At the r²SCAN level, Cs2O5S2 in P1 shows a shear modulus (Hill average) of 5.09 GPa, a Young's modulus (Hill average) of 13.74 GPa, a highest zone-centre vibration of the computed cell of 1124 cm⁻¹, a Poisson's ratio (Hill average) of 0.349, a longitudinal speed of sound in a polycrystal of 2.608 km/s and a transverse speed of sound in a polycrystal of 1.255 km/s.
According to r²SCAN, Ba2CdO6W in I4/m has a shear modulus (Hill average) of 45.95 GPa, a Young's modulus (Hill average) of 123.7 GPa, an elastic constant C11 of 206.6 GPa, an elastic constant C12 of 87.86 GPa and an elastic constant C13 of 99.28 GPa.
According to PET-OMat-S (machine-learned potential), Au3SnSr2 in R-3m has a shear modulus (Hill average) of 18.10 GPa, a Young's modulus (Hill average) of 48.58 GPa, an elastic constant C11 of 67.20 GPa, an elastic constant C12 of 31.04 GPa, an elastic constant C13 of 46.13 GPa and an elastic constant C33 of 100.2 GPa.
According to PBEsol, PtSe4Sn in Imma has a shear modulus (Hill average) of 22.83 GPa, a Young's modulus (Hill average) of 56.64 GPa, a Poisson's ratio (Hill average) of 0.241, a longitudinal speed of sound in a polycrystal of 3.098 km/s and a transverse speed of sound in a polycrystal of 1.810 km/s.
At the LDA level, GeGaSbSe in P3m1 shows a shear modulus (Hill average) of 21.04 GPa, a Young's modulus (Hill average) of 52.33 GPa, an elastic constant C11 of 98.73 GPa, an elastic constant C12 of 23.85 GPa, an elastic constant C13 of 24.58 GPa and an elastic constant C33 of 26.95 GPa.
At the PBEsol level, F6In2MnZn in Fm-3m shows a shear modulus (Hill average) of 23.74 GPa, a Young's modulus (Hill average) of 64.75 GPa, an elastic constant C11 of 117.6 GPa, an elastic constant C12 of 59.69 GPa, an elastic constant C44 of 20.80 GPa and a largest spin moment on one atom of 4.326 μB.
At the PET-OMat-S (machine-learned potential) level, AlAsB3P3 in Pmm2 shows a shear modulus (Hill average) of 85.34 GPa, a Young's modulus (Hill average) of 206.9 GPa, a Poisson's ratio (Hill average) of 0.212, a Vickers hardness (empirical estimate) of 12.89 GPa, a longitudinal speed of sound in a polycrystal of 8.402 km/s and a transverse speed of sound in a polycrystal of 5.077 km/s.
At the r²SCAN level, chalcopyrite CuGaS2 in I-42d shows a shear modulus (Hill average) of 38.54 GPa, a Young's modulus (Hill average) of 100.7 GPa, an elastic constant C11 of 116.7 GPa, an elastic constant C12 of 69.65 GPa, an elastic constant C13 of 71.37 GPa and an elastic constant C33 of 118.5 GPa.
At the PET-MAD-S 1.6 (machine-learned potential) level, Sr6AsP3 in Cm (remark: doubtful: it relaxed to a cell whose proportions differ from the given one's by over 8%) shows a shear modulus (Hill average) of 17.50 GPa, a Young's modulus (Hill average) of 44.79 GPa, a highest zone-centre vibration of the computed cell of 242.3 cm⁻¹, an energy of mixing from Sr3P2 and Sr3As2 in the P-3m1 structure of 1.728 meV/atom, a Poisson's ratio (Hill average) of 0.280 and a longitudinal speed of sound in a polycrystal of 3.974 km/s.
At the PET-OMat-S (machine-learned potential) level, AsGa2In2Sb3 in Pm shows a shear modulus (Hill average) of 22.64 GPa, a Young's modulus (Hill average) of 57.57 GPa, a Poisson's ratio (Hill average) of 0.271, a Vickers hardness (empirical estimate) of 3.418 GPa, a longitudinal speed of sound in a polycrystal of 3.680 km/s and a transverse speed of sound in a polycrystal of 2.061 km/s.
At the PET-OMat-S (machine-learned potential) level, Co4Fe3Ge in P4/mmm shows a shear modulus (Hill average) of 72.52 GPa, a Young's modulus (Hill average) of 189.3 GPa, an elastic constant C11 of 293.4 GPa, an elastic constant C12 of 51.38 GPa, an elastic constant C13 of 139.7 GPa and an elastic constant C33 of 209.6 GPa.
According to PET-OMAD-S+D3(BJ) (machine-learned potential), P2SSe2 in C2/m (remark: doubtful: it relaxed to a cell whose proportions differ from the given one's by over 8%) has a shear modulus (Hill average) of 33.81 GPa, a Young's modulus (Hill average) of 80.43 GPa and a Poisson's ratio (Hill average) of 0.190.
According to PET-OMAD-S (machine-learned potential), In5P4As in Imm2 has a shear modulus (Hill average) of 30.34 GPa, a Young's modulus (Hill average) of 78.38 GPa, a Poisson's ratio (Hill average) of 0.292, a Vickers hardness (empirical estimate) of 4.582 GPa, a longitudinal speed of sound in a polycrystal of 4.566 km/s and a transverse speed of sound in a polycrystal of 2.477 km/s.
According to PET-OMAD-S (machine-learned potential), CsNaSe in P-6m2 has a shear modulus (Hill average) of 10.32 GPa, a Young's modulus (Hill average) of 25.98 GPa, an elastic constant C11 of 43.30 GPa, an elastic constant C12 of 25.29 GPa, an elastic constant C13 of -2.32 GPa and an elastic constant C33 of 39.79 GPa.
According to PBEsol, GePb3Se4 in R-3m has a shear modulus (Hill average) of 32.62 GPa, a Young's modulus (Hill average) of 81.93 GPa, an elastic constant C11 of 95.93 GPa, an elastic constant C12 of 25.70 GPa, an elastic constant C13 of 44.02 GPa and an elastic constant C33 of 84.16 GPa.
According to SevenNet-l3i5 (machine-learned potential), Al6NbTi in C2/m has a shear modulus (Hill average) of 37.19 GPa, a Young's modulus (Hill average) of 101.2 GPa, a Poisson's ratio (Hill average) of 0.361, a longitudinal speed of sound in a polycrystal of 6.598 km/s, a transverse speed of sound in a polycrystal of 3.079 km/s and an elastic Debye temperature of 409.5 K.